Calculated properties

Within HSE06, an O vacancy near the interface of amorphous La2O3 on amorphous HfO2 (0.4 Å into the amorphous La2O3 from interface 2, at a site bonded to 1 Hf + 3 La) (remark: one site in one model) is found to have a spin-only total magnetic moment of the supercell, charge state +1 of 1 μ_B, a shortest Hf-La distance across the vacancy in charge state +1 of 3.57 Å and a max. Hirshfeld spin per atom (Hf, q = +1) of 0.31 μ_B.

*HCOOH → *CHOH + *O on CH<sub>2</sub>CHCH<sub>2</sub>*-precovered Mo(110), 2.7 CH<sub>2</sub>CHCH<sub>2</sub>* nm⁻² (A = 1.12 nm²) was studied in harmonic transition-state theory on r²SCAN+rVV10//rev-vdW-DF2 (remark: the same calculation in rev-vdW-DF2 missed its lab check on clean surfaces' barriers), where its log10(k<sub>1</sub>/s⁻¹), forward step, T = 200 °C equals 8.7, its log10(k<sub>1</sub>/s⁻¹), forward step, T = 300 °C equals 9.5 and its log10(k<sub>1</sub>/s⁻¹), forward step, T = 400 °C equals 10.0.

the aqueous cleavage of the Ge-H bond of GeH3-H by F⁻ with NH4⁺ (3 more waters included explicitly, 1 mol dm⁻³ etchant with its components already associated, proceeds directly with no adduct) was studied in ωB97M-V/SMD//B3LYP-D4 (remark: this method missed its lab check; the change with temperature is unreliable; ωB97M-V's barriers for Ge and SiGe are far above those from measured etch rates), where its overall free-energy barrier ΔG‡ (80 °C, largest climb from the reactants or any earlier minimum) equals 156.4 kJ/mol and its log10 of the reaction rate per bond in 1/s from the Eyring equation at 80 °C with the preassociated etchant complex at 1 M equals -10.3.

Within r²SCAN-D4//ωB97X-D3(BJ), the gas-phase ligand exchange Ni(acac)2 + Si2H6 → NiH(acac) + CH3C(O)CHC(CH3)OSiH2SiH3 (acac: acetylacetonate) (remark: not checked against measurements; a ground state's spin is unsure) is found to have an enthalpy of reaction at 298 K of 146.3 kJ/mol.

Within HSE06, molybdenum incorporated on the gallium sublattice (MoGa) in monoclinic Ga<sub>2</sub>O<sub>3</sub> (charge +2, spin 1/2, on the Ga site with 6 O at a mean 2.00 Å, about Cs symmetry, nucleus: Ga with 6 O at 1.91 to 2.11 Å, 3.14 Å from the atom with the most spin, mean of 2 alike) (remark: the isotropic part lacks core polarization) is found to have a gallium-69 contact hyperfine constant of 128 MHz and a dipolar hyperfine coupling T(⁶⁹Ga) (A∥ = A<sub>iso</sub> + 2T) of 3.42 MHz.

the gas-phase dissociative electron attachment e⁻ + ZnMe(iBu) → Zn(iBu)⁻ + CH3 was studied in CCSD(T)//ωB97X-D3(BJ) (remark: not checked against measurements), where its reaction threshold energy from thermochemistry at 0 K equals 2.34 eV.

the gas-phase addition MoO2(acac)2 + Si2H6 → MoO(SiH3O)(SiH3)(acac)2 (acac: acetylacetonate) was studied in ωB97X-D3(BJ) (remark: a species has a lower, rearranged form), where its Hirshfeld charge of the molybdenum atom in the product equals 0.78 e and its Hirshfeld charge of the reaction-site Si atom in the product equals 0.32 e.

Within r²SCAN+rVV10//rev-vdW-DF2, cyclo[C(CH<sub>3</sub>)(SiH<sub>3</sub>)CHCHCHCH]* on Si-terminated HfSi(210) (b < c < a setting) (remark: the same calculation in rev-vdW-DF2 missed its lab check on binding energies) is found to have an adsorption Gibbs free energy ΔG<sub>ads</sub>(T, p) at T = 200 °C and p = 10 Pa, harmonic approximation of -0.71 eV, an adsorption Gibbs free energy ΔG<sub>ads</sub>(T, p) at T = 300 °C and p = 10 Pa, harmonic approximation of -0.41 eV and an adsorption Gibbs free energy ΔG<sub>ads</sub>(T, p) at T = 400 °C and p = 10 Pa, harmonic approximation of -0.12 eV.

Within HSE06, the zirconium-carbon pair (ZrSi–CSi) in low quartz (SiO<sub>2</sub>) (charge -1, spin 1/2, about C1 symmetry, nucleus: O with 1 C at 1.31 Å and 1 Zr at 2.00 Å, 1.31 Å from the atom with the most spin) (remark: a lower, rearranged state exists) is found to have an integrated p spin density inside the atomic PAW sphere of 0.064 electrons.

Within r²SCAN + harmonic transition-state theory, a vacant O site near the interface of Al-doped HfO<sub>2</sub>/SiO<sub>2</sub> on Si(001) (2.3 Å into the amorphous SiO2 from interface 2, the first interface of SiO2 with HfO2, total charge 0, reaction: Si-Si + H2 → Si-H + H-Si) (remark: one path at one site in one model; only H's modes are counted; no tunnelling; not checked against measurements) is found to have a forward H/D kinetic isotope effect at 125 °C of 1.8, a forward H/D kinetic isotope effect at 400 °C of 1.9, a deuterium kinetic isotope effect (k<sub>H</sub>/k<sub>D</sub>) for the backward reaction at 125 °C of 2.7 and a deuterium kinetic isotope effect (k<sub>H</sub>/k<sub>D</sub>) for the backward reaction at 400 °C of 1.9.

Within HISS, nitrogen substituting for oxygen near the interface of amorphous HfO<sub>2</sub> on amorphous InGa<sub>3</sub>Zn<sub>2</sub>O<sub>8</sub> (1.5 Å into the amorphous InGa3Zn2O8 from interface 1, at a site bonded to 2 Ga + 1 Hf, Fermi level at the VBM of amorphous InGa3Zn2O8, against N2 molecules and O2 molecules) (remark: one site in one model; includes a wider rearrangement of the stack; not converged with the cell's size; not checked against measurements) is found to have a defect formation energy in charge state +1 of 1.04 eV.

interstitial O near the Si(001)/SiO<sub>2</sub> interface (1.3 Å into the Si from interface 1, bonded to 2 Si at charge 0, Fermi level at the VBM of Si, against O2 molecules) was studied in HSE06 (remark: one site in one model; the defect moves or rebonds away from this site; not checked against measurements), where its defect formation energy in charge state 0 equals -4.03 eV.

Within PBE0-D3(BJ)//ωB97X-D3(BJ), the gas-phase MoOF<sub>4</sub>···Al(C<sub>2</sub>H<sub>5</sub>)<sub>3</sub> adduct formed prior to ligand exchange to MoO(C<sub>2</sub>H<sub>5</sub>)F<sub>3</sub> and Al(C<sub>2</sub>H<sub>5</sub>)<sub>2</sub>F (S = 0) (remark: not checked against measurements) is found to have an enthalpy relative to the separated reactants at 298 K of -35.1 kJ/mol.

the reaction Rh(acac)3* → Rh(acac)2* + acac* on Rh(211) precovered with 1.1 acac per nm² (1.78 nm² cell, acac: acetylacetonate) was studied in harmonic transition-state theory on r²SCAN+rVV10//rev-vdW-DF2 (remark: the same calculation in rev-vdW-DF2 missed its lab check on clean surfaces' barriers; any barrier to entering the layer is left out; DFT didn't follow the whole path; the slab's lower magnetic state isn't used; may be too fast, as any rise to the separated fragments isn't counted), where its log10 of the unblocked reaction probability per gas-surface encounter at 300 °C (no blocking by the layer) equals 0.0.

A Si atom (bonded to 2 H, and to 3 Co of the surface; one of 2 alike) of intact adsorbed Si2H6 on pristine Co(0001) (surface coverage 1.19 nm⁻²) was studied in RPBE ΔSCF on r²SCAN+rVV10 geometries (remark: its lab check passed, but had no case like this; partly dissociated, with a bond stretched by over 18%; at best metastable, as a reacted form is lower), where its Si 2p3/2 binding energy (referenced to the Fermi level, calibrated to one measured line) equals 99.87 eV.

Within DD-r²SCAN, nickel incorporated on the tin sublattice (NiSn) in cassiterite (SnO<sub>2</sub>) (most stable configuration of each charge state) (remark: the spin is unsure; not checked against measurements) is found to have a (0/-) defect level above the top of the valence band of 1.54 eV, a rate of change with pressure of E<sub>T</sub> − E<sub>V</sub> for the (0/-1) level of 38 meV/GPa and a pressure derivative of the (0/-1) level depth below the conduction-band minimum of 16 meV/GPa.